L12 GeMn$_{3}$ (Pm$\bar{3}$m), La in dilute solid solution by r2SCAN (remark: it replaces Mn) => solution enthalpy at the solid solubility limit 4.31 eV, volume difference relative to the pure host 31.9 Å³ per solute atom, μ$_{solute}$ 0.1 Bohr magnetons
NTa$_{2}$ (P$\bar{3}$1m), W in dilute solid solution by r2SCAN (remark: it replaces Ta) => solution enthalpy at the solid solubility limit 1.04 eV, volume difference relative to the pure host -1.6 Å³ per solute atom
Ir$_{3}$Si (I4/mcm), V in dilute solid solution by r2SCAN (remark: it replaces Si) => solution enthalpy at the solid solubility limit 0.44 eV, volume difference relative to the pure host 1.4 Å³ per solute atom
Fe$_{4}$P$_{2}$Zr (P4$_{2}$/mnm), Al in dilute solid solution by r2SCAN (remark: it replaces Fe) => solution enthalpy at the solid solubility limit 0.82 eV, volume difference relative to the pure host 0.5 Å³ per solute atom
BaGe$_{2}$Ni$_{2}$ (Pnma), P in dilute solid solution by r2SCAN (remark: it replaces Ge) => solution enthalpy at the solid solubility limit 0.07 eV, volume difference relative to the pure host -3.9 Å³ per solute atom
MnP-type PdSi (Pnma), dilute Co solute by r2SCAN (remark: it replaces Pd) => solution enthalpy at the solid solubility limit 0.52 eV, volume difference relative to the pure host -6.7 Å³ per solute atom
Y2C electride (R-3m), dilute Cu solute by r2SCAN+rVV10 (remark: it replaces C) => solution enthalpy at the solid solubility limit 1.67 eV, volume difference relative to the pure host 8.4 Å³ per solute atom
YB6 (Pm-3m), dilute O solute on B's site by r2SCAN => solution enthalpy at the solid solubility limit 4.27 eV, volume difference relative to the pure host 3.0 Å³ per solute atom, binding energy E$_{b}$ of the most strongly bound adjacent solute–vacancy pair 2.12 eV